DFT results

Calculations on Sn$_{2}$GeSi (Ama2) with r2SCAN yield a density of states within about 0.4 eV of the Fermi energy of 0.099 states/eV per atom. Calculations on Cd at the Mg position (Cd$_\text{Mg}$) (13-fold site) in Mg$_{2}$Hf$_{2}$Pt$_{3}$ (R3m) (substitution level 1/8) with r²SCAN+SOC yield a density of states within about 0.4 eV of the Fermi energy of 0.317 states/eV per atom. Calculations on the (10-10) surface of TiMn2O6 (P-31m) (8.3 Å film) with HSE06 (remark: not the ground state) yield a highest spin magnetic moment among all atomic sites of 2.641 μ_B. With r2SCAN, we obtain for Pt$_{3}$Au (Pm-3m) (remark: doubtful) a mixing enthalpy (reference states: Pt and Au, both in space group Fm-3m) of 58.27 meV/atom. With HSE06, we obtain for a neutral Ir vacancy in Ru2IrSi3 (P4/mmm) (24-atom cell) a density of states within about 0.4 eV of the Fermi energy of 0.150 states/eV per atom. With PBEsol, we obtain for Ta2Te3 (P21/m) (remark: doubtful: the cell's symmetry or starting geometry may have kept it from a lower structure) a density of 9.804 g/cc, an a of 7.533 Å, a length of lattice vector c of 10.19 Å and an interaxial angle β in the conventional cell of 111.6 °. Calculations on In substituting for Cd (site 2 of 2) in CdTe (Pmmn) (1 in 12) with HSE06 yield a calculated max. energy gap near E$_{F}$ of 1.157 eV and a calculated energy separation between the highest filled and lowest empty states of 0.000 eV. When undoped CdTe (phase not stated) is measured, the band gap is 1.5 eV (unstressed). Calculations on Sb at the Se position (Sb$_\text{Se}$) (site 1 of 6) in NbMo$_{3}$Se$_{6}$Te$_{2}$ (P1) (substitution level 1/12) with OFR2 (remark: doubtful: the average over energy may be far from the value at the Fermi level itself, and can even change the other way) yield a density of states within about 0.4 eV of the Fermi energy of 0.463 states/eV per atom. Calculations on Zr4IrPt7Ag4 (Immm) (middle pair) with PET-MAD-S 1.6 (machine-learned potential) yield a defect pairing energy (negative when pairing is favourable) of 0.043 eV. With rMS-RPBEl, we obtain for ZrTiTa$_{3}$Si$_{4}$ (P2$_{1}$) (remark: doubtful: it includes the strain energy of another functional's geometry) a formation energy per atom of -0.71 eV per atom. With r2SCAN, we obtain for NiHfAs2 (Pnma) a formation energy per atom of -0.71 eV per atom. Calculations on a neutral missing S atom (Va$_\text{S}$) in V$_{2}$SiN$_{2}$S$_{2}$ (P-6m2) (28-atom supercell, referenced to the pure elements) with PBEsol yield an E$_{f}$ of 2.45 eV.